Calculated properties

hexagonal wurtzite Al₀.₆₇Sc₀.₃₃N with 2.08% anion-site P doping (stress-free, one quasi-random Al32Sc16PN47 cell, lowest unconstrained path found for polarization reversal in 48 formula units) was studied in r²SCAN (remark: not checked against measurements), where its polarization switching barrier equals 56.2 meV per formula unit.

Within r²SCAN, an extra Ir atom in organosilicate glass (SiCOH) with one methyl group to three Si (charge -1, Fermi level at mid-gap, mean over cells' lowest sites) (remark: not checked against measurements; the glass is a bond-switching model) is found to have an incorporation energy with respect to bulk Ir of 4.72 eV and an E_sol (ref. free Ir atom) of -2.38 eV.

Within HSE06, an O vacancy with added N near the interface of Al2O3 on cation-terminated In0.5Ga0.5As(001) (0.1 Å into the In0.5Ga0.5As from interface 1, the upper cation-terminated (001) face of In0.5Ga0.5As against Al2O3) (remark: one site in one model; includes a wider rearrangement of the stack; not checked against measurements) is found to have a passivation reaction energy Er (products minus reactants) using N₂ molecules as the reference, with the Fermi level halfway between the In₀.₅Ga₀.₅As band edges of 0.91 eV and a defect passivation reaction energy from NH₃ evolving 3/2 H₂, exothermic negative, EF at midgap of In₀.₅Ga₀.₅As of 2.03 eV.

Within r2SCAN+rVV10, the band of the Al-O stretch of O bonded to two Al and Hf (mixed with the bend of CH bonded to two C; one mode per cell) at the reacting site after the step O-H* + Hf(MeCp)2Me(OMe) → O-Hf(MeCp)2(OMe)* + CH4 on hydroxylated alpha-Al₂O₃ (0001) carrying 15.3 × 10¹⁴ bridging OH/cm² (1.4 nm² cell) (remark: not checked against measurements; the product may have lower forms) is found to have an IR intensity per cell with the field normal to the surface of 65 km/mol.

4-layer GaS with AbbA BccB CbbC BccB stacking (sites lettered from the bottom, anions in capitals) was studied in LDA (remark: not checked against measurements; the LDA lacks long-range dispersion), where its interlayer binding energy per van der Waals gap equals 8.46 meV/Å².

Within r²SCAN, Si dangling bond with two Si and one O back bonds near the Si(001)/SiO₂ interface (1.2 Å into the Si from interface 1, total charge 0, reaction: Si-H + HCl → Si-Cl + H2) (remark: one path at one site in one model; the reactants have a lower arrangement; not checked against measurements) is found to have an Ea,fwd of 0.87 eV and an energy of the final state relative to the initial state of -1.39 eV.

A complex of Mg at the Si position and C at the Si position in beta-silicon nitride (P6₃/m) (charge -1, spin 1/2, about C1 symmetry, nucleus: N with 2 Si at 1.70 Å, with the most spin) was studied in HSE06, where its isotropic hyperfine parameter A_iso of ¹⁴N equals 28.3 MHz, its ¹⁴N anisotropic hyperfine constant b (A∥ = a + 2b) equals 31.9 MHz, its CQ(¹⁴N) equals 4.21 MHz, its ηQ equals 0.76, its integrated spin magnetization in the atom's Voronoi volume equals 0.651 electrons and its integrated s spin density inside the atomic PAW sphere equals 0.018 electrons.

Within optB88-vdW//rev-vdW-DF2, the reaction Al(CH3)3* + RhCl(CO)2* → Al(CH3)3Cl* + Rh(CO)2* on Rh(100) (remark: the same calculation in rev-vdW-DF2 missed its lab check; DFT didn't follow the whole path; the top lies below the separated reactants or products) is found to have an activation energy Ea (reference: reactants adsorbed separately) of -0.07 eV.

gaseous Au(PMe3) (name: (trimethylphosphine)gold) was studied in G0W0@ωB97X-D3(BJ)//ωB97X-D3(BJ) (remark: not checked against measurements), where its binding energy of occupied level 13 counted down from the HOMO, degenerate levels counted once equals 18.5 eV, its binding energy of occupied level 14 counted down from the HOMO, degenerate levels counted once equals 23.1 eV and its binding energy of occupied level 15 counted down from the HOMO, degenerate levels counted once equals 25.0 eV.

A C atom (in CH3; bonded to 3 H, and to Pt of the surface) of the adsorbed product of the step GaMe3 → GaMe2* + Me* on bare Pt(111) (coverage 0.94 per nm²) was studied in r2SCAN ΔSCF on r2SCAN+rVV10 geometries (remark: not checked against measurements; the program warned about the relaxation's electronic state; the product may have lower forms), where its ΔBE(C 1s) vs. C bonded to 3 H and Ga in GaMe3(g) (adsorbate-free surface work function added) equals -0.85 eV, its initial-state part of the C 1s shift (relative to C bonded to 3 H and Ga in gaseous GaMe3, after adding the adsorbate-free surface's work function) equals 1.98 eV and its final-state (screening) part of the C 1s shift (relative to C bonded to 3 H and Ga in gaseous GaMe3, after adding the adsorbate-free surface's work function) equals -2.83 eV.

magnesium-doped Hf₀.₇₅Zr₀.₂₅O₂ in the polar Pca2_1 phase, Mg on 3.12% of cation sites with compensating V_O on 1.56% of O sites (stress-free, one quasi-random Hf23Zr8MgO63 cell, single domain, axis 1 the long one and 3 along the polarization as counted from fluorite) was studied in PBEsol (remark: not checked against measurements), where its C44 equals 83 GPa, its C55 equals 82 GPa and its C66 equals 119 GPa.

Within binary-encounter-Bethe (BEB) theory on G0W0 levels//ωB97X-D3(BJ), gaseous SiF2(NHtBu) (name: (tert-butylamido)difluorosilicon) (remark: not checked against measurements) is found to have an electron-impact total ionization cross section (TICS) at 70 eV of 18.1 Å², an electron-impact total ionization cross section (TICS) at 100 eV of 18.1 Å², an electron-impact total ionization cross section (TICS) at 200 eV of 14.9 Å², an electron-impact total ionization cross section (TICS) at 500 eV of 8.97 Å² and an electron-impact total ionization cross section (TICS) at 1000 eV of 5.50 Å².

Within ωB97M-V/C-PCM//B3LYP-D4, Si–N bond cleavage in Si(NHSiH₃)(OH)₂-NHSiH₃ (a silicon nitride cluster model) by HF₂⁻ with NH₄⁺ in aqueous solution (3 further explicit waters, etchant at 1 mol/L, its parts already together, a second alternative to the lowest path found, associative path) (remark: this method missed its lab check; ωB97M-V's Si-N barriers are far below those from measured etch rates) is found to have a Δ‡G at 25 °C (greatest increase from the reactants or any preceding local minimum) of 60.6 kJ/mol.

Within harmonic transition-state theory on RPBE//rev-vdW-DF2, the decomposition of *CH₃OH to *CH₃ and *OH on C₂H₅-modified Ru(101̄5) (C₂H₅ coverage 5.9 nm⁻²) (1.35 nm² cell) (remark: the layer has a lower arrangement that the search missed; the search may have missed a lower arrangement of the layer; the reactant is unbound in this method, so this means little) is found to have a lg(k_fwd/s⁻¹) at 200 °C of -6.0, a lg(k_fwd/s⁻¹) at 300 °C of -2.7 and a lg(k_fwd/s⁻¹) at 400 °C of -0.4.

Within r2SCAN-D4/SMD//B3LYP-D4 with 12 explicit outer waters, the aqueous-phase deprotonation step [TiO(H₂PO₄)₂(H₂O)₃] → [Ti(H₂PO₄)₂(OH)₃(H₂O)]⁻ + H⁺ (ligand, in any protonation state: phosphate) (remark: the same calculation in ωB97M-V/SMD missed its lab check; the method's mean absolute error on like measurements is 2.6 log units) is found to have a pKa value at 25 °C of -0.8.

Within r²SCAN, an O atom (neighbours Ga at 1.87 Å (which has 4 O), In at 2.09 Å (4 O), In at 2.14 Å (5 O); 2.57 Å from the defect) at an O vacancy with one H 3.3 Å away (charge 0; as H on metal; the missing O was bonded to 2 In, 1 Ga and 1 Zn; the metals nearest to the vacant site are In at 1.9 Å, In at 2.0 Å, In at 2.6 Å, In at 2.8 Å and Ga at 3.4 Å) in amorphous InGaZnO_x (In/Ga/Zn molar ratio 2/3/1) (remark: a learned potential made the glass; this form is never the stable one in HSE06) is found to have a local s spin magnetization inside the PAW sphere of 0.007 electrons and an on-site p spin magnetisation within the PAW radius of 0.072 electrons.

The reaction SiH3Cl(g) → SiH2Cl* + H* (dissociative adsorption) at neighbouring atoms of two dimers in one row (bare Ge and bare Ge) on adsorbate-free Si(001)-(2×1) (2.36 nm² cell) was studied in HSE06-D3(BJ)//r2SCAN+rVV10 (remark: r2SCAN+rVV10 missed its lab check on barriers; a state with two lone dangling bonds may have a lower, spin-polarized form), where its forward reaction barrier from the adsorbed state equals 0.69 eV and its energetic span of the reaction path (largest rise from any state to a later one) equals 0.69 eV.

An O atom (neighbours In at 2.05 Å (which has 5 O), In at 2.07 Å (5 O), In at 2.09 Å (6 O)) in a-In₂O₃ (defect-free, quenched sample 6) was studied in LAK ΔSCF on r2SCAN geometries (remark: not checked against measurements; a learned potential made the glass), where its oxygen 1s core-level binding energy minus its mean value in the film without defects equals -0.41 eV.

Within HSE06, a complex of Y at the Zr position and F at the O position in ZrSiO₄ (zirconium orthosilicate) (I4₁/amd) (charge +1, spin 1/2, about C1 symmetry, nucleus: Y with 7 O at 2.15 to 2.62 Å and 1 F at 2.34 Å, part of the defect, 2.62 Å from the atom with the most spin) is found to have an integrated spin magnetization in the atom's Voronoi volume of 0.001 electrons, an integrated s spin density inside the atomic PAW sphere of -0.001 electrons, a spin-up minus spin-down p occupation in the atom's PAW sphere of 0.002 electrons and a f-projected spin magnetization within the atom's PAW sphere of 0.001 electrons.

Within PBEsol on HSE06 geometries, Li at the Ga position in zinc blende gallium(III) phosphide (F4̄3m) (charge -1, spin 1/2, about C3v symmetry, nucleus: Li with 4 P at 2.33 to 2.54 Å, part of the defect, 2.54 Å from the atom with the most spin) is found to have an a_iso(⁷Li) of -1.44 MHz, a ⁷Li dipolar hyperfine coupling T (A∥ = a_iso + 2T) of 1.24 MHz, a ⁷Li quadrupolar coupling constant CQ of -0.11 MHz and an integrated spin magnetization in the atom's Voronoi volume of 0.039 electrons.

an isolated In adatom at the A-type step (square microfacet) of Ni(111) was studied in RPBE (remark: the same calculation in r2SCAN+rVV10 missed its lab check on barriers), where its energy barrier for adatom hops across the upper terrace equals 0.031 eV, its hopping activation energy along the base of the step equals 0.152 eV, its activation energy for hopping down over the step edge, starting at the upper edge equals 0.204 eV, its Ehrlich-Schwoebel (ES) barrier, hopping mechanism, as descent saddle minus terrace saddle equals 0.218 eV, its Eex for descent of the step (from the upper edge) equals 0.684 eV and its EES (exchange), descent saddle relative to terrace saddle equals 0.697 eV.

Within r²SCAN, an O atom (bonded to 1 Ga and 3 Zn; 3.43 Å from the defect) at interstitial H (charge -1; as H on metal; nearest metals Zn at 1.7 Å, Zn at 1.8 Å, Ga at 3.0 Å, Ga at 3.1 Å and Ga at 3.1 Å) in amorphous ternary oxide containing gallium and zinc in a mole ratio of 1 to 1 (remark: not checked against measurements; a learned potential made the glass; usually not the lowest form at this charge; without the cell's charged background, about 0.2 eV higher per unit of positive charge; with the core hole its sign may differ) is found to have an initial-state O 1s binding energy relative to the average for oxygen in the defect-free film of -0.31 eV and an initial-state O 1s core-level shift (CLS) from the same atom's binding energy in the pristine structure of -0.03 eV.

Within r2SCAN+rVV10, a single W adatom on two layers of pseudomorphic Zn on Cu(111) (remark: functionals disagree on its spin; the added element's arrangement is assumed) is found to have a shortest distance to an Zn atom at the transition state of the lowest-barrier hop of 2.58 Å, a height h at the TS of the most favorable hop, above the top atom of the clean surface of 1.90 Å, a Bader charge at the saddle point of the lowest-barrier hop of 0.06 e and a magnitude of the adatom's Hirshfeld spin moment at the transition state of the lowest-barrier hop of 3.18 μB.

one N2 molecule on free-standing monolayer h-BN with a ten-atom hole (two fused rings) whose 8 rim atoms each carry one H (the relaxed defect's two sides differ, and one is called the upper) was studied in rev-vdW-DF2 on r2SCAN+rVV10 geometries (remark: r2SCAN+rVV10 missed its lab check on the few such cases measured; partly strain, at r2SCAN+rVV10's lattice constant), where its barrier to pass through the sheet from its deepest physisorption well equals 0.28 eV.